Calculated properties

Within revTPSS, ScCoRu (space group Imma, no. 74) is found to have a computed E_gap of 0.00 eV.
Within r2SCAN meta-GGA, Bi2Si3O9 (space group P63/m, no. 176) is found to have a clamped-ion permittivity ε∞ computed with the r2SCAN functional of 3.44.
Within r2SCAN meta-GGA, the LaAl2Si2 (10-13) surface (space group P-3m1, no. 164) is found to have a surface energy σ of 0.90 J m-2.
Ag2MnSiS4 (space group I-4, no. 82) was studied in HSE06 hybrid DFT, where its computed E_gap equals 2.90 eV.
orthorhombic magnesium silicon nitride was studied in HSE06 hybrid DFT, where its phonon thermal conductivity in the direction of highest conductivity at 300 K from HSE06 Boltzmann transport calculations equals 61.01 W/(m K) and its HSE06 gain in phonon thermal conductivity at 300 K on removing isotope scattering equals 4.69 %.
Within r2SCAN meta-GGA, ScCoGa5 (space group P4/mmm, no. 123) is found to have a formation enthalpy of -0.44 eV atom⁻¹.
Te4O9 (space group R-3) was studied in r2SCAN+rVV10, where its κL along a at 300 K (BTE, r2SCAN) equals 3.43 W/(m K), its κph(300 K) parallel to b from the Peierls–Boltzmann equation at the r²SCAN level equals 3.43 W/(m K), its r2SCAN BTE lattice thermal conductivity along c at 300 K equals 1.32 W/(m K), its thermal-conductivity-weighted median phonon mean free path at 300 K from r2SCAN BTE calculations equals 33.4 nm, its isotopically pure average lattice thermal conductivity at 300 K (r2SCAN, BTE) equals 2.74 W/(m K) and its proportion of heat-carrying phonon scattering due to four-phonon interactions in an r2SCAN BTE calculation at 300 K equals 13.3 %.
Zn2GeS4 (space group I-4, no. 82) was studied in HSE06 hybrid DFT, where its computed Eg (direct) equals 3.10 eV, its ρ equals 3.74 g cm⁻³ and its energy relative to competing phases equals 32 meV atom⁻¹.
Within r2SCAN meta-GGA, LaSbS3 (space group P21/c, no. 14) is found to have an ion-clamped dielectric constant of 7.05.
the o-triiron boride (210) surface was studied in r2SCAN meta-GGA, where its surface energy σ equals 2.86 J m-2.
Within r2SCAN+U, CaIn2O4 (space group Fd-3m) is found to have an average volume per atom of 14.3 Å³/atom.
the TbScAgGa3 (10-11) surface (space group P3m1, no. 156) was studied in r2SCAN meta-GGA, where its surface energy σ equals 1.39 J m-2.
Within r2SCAN+rVV10, Bi2In2Te5 (space group P-3m1, no. 164) is found to have a ρ of 7.25 g cm⁻³, an energy relative to competing phases of 75 meV atom⁻¹, a cohesive energy of 2.79 eV atom⁻¹ and a density of states at the Fermi level of 0.46 per eV per atom.
the NaNiIO6 (0001) surface (space group P312, no. 149) (spin polarisation off) was studied in r2SCAN+U, where its surface energy σ equals 1.61 J m-2.
Y4Pd3Ga (space group Pmm2, no. 25) was studied in r2SCAN meta-GGA, where its magnetization M equals 0.00 μB/atom.
MgTi2N3 (space group Immm, no. 71) was studied in r2SCAN meta-GGA, where its average volume per atom equals 9.6 Å³/atom.